harmonic transition-state theory on optB88-vdW//rev-vdW-DF2 predicts that the reaction IrO(MeCp)* → Ir(MeCp)* + O* on Ir(211) (remark: the same calculation in rev-vdW-DF2 missed its lab check on barriers) has a base-10 logarithm of the forward reaction rate constant in s⁻¹ at 200 °C of 9.2, a base-10 logarithm of the forward reaction rate constant in s⁻¹ at 300 °C of 9.9, a base-10 logarithm of the forward reaction rate constant in s⁻¹ at 400 °C of 10.3 and a log10 of the reverse rate constant in s⁻¹ at 300 °C, per site at unit coverages of 0.7.
harmonic transition-state theory on r2SCAN+rVV10//rev-vdW-DF2 gives splitting of an adsorbed CF species into atomic C and atomic F, both adsorbed on Rh(111) (remark: the same calculation in rev-vdW-DF2 missed its lab check on barriers; the slab's lower magnetic state isn't used) a base-10 logarithm of the forward reaction rate constant in s⁻¹ at 200 °C of -2.4, a base-10 logarithm of the forward reaction rate constant in s⁻¹ at 300 °C of 0.3, a base-10 logarithm of the forward reaction rate constant in s⁻¹ at 400 °C of 2.2 and a log10 of the reverse rate constant in s⁻¹ at 300 °C, per site at unit coverages of 1.5.
harmonic transition-state theory on rev-vdW-DF2 predicts that the H-transfer step from adsorbed CH2C(C)C(C)CHO to the Ru(0001) surface, CH2C(C)C(C)CHO* → CH2C(C)C(C)CO* + H* (remark: this method missed its lab check on barriers) has a base-10 logarithm of the forward reaction rate constant in s⁻¹ at 200 °C of 6.9, a base-10 logarithm of the forward reaction rate constant in s⁻¹ at 300 °C of 8.1, a base-10 logarithm of the forward reaction rate constant in s⁻¹ at 400 °C of 9.0 and a log10 of the reverse rate constant in s⁻¹ at 300 °C, per site at unit coverages of 7.7.
harmonic transition-state theory on RPBE//rev-vdW-DF2 predicts that the F-transfer step from adsorbed SiF2 to the Mo(110) surface, SiF2* → SiF* + F* has a base-10 logarithm of the forward reaction rate constant in s⁻¹ at 200 °C of 9.3, a base-10 logarithm of the forward reaction rate constant in s⁻¹ at 300 °C of 9.9, a base-10 logarithm of the forward reaction rate constant in s⁻¹ at 400 °C of 10.2, a log10 of the reverse rate constant in s⁻¹ at 300 °C, per site at unit coverages of 6.7 and a log10 of the fraction of gas-phase collisions with the surface that lead to reaction at 300 °C of 0.0.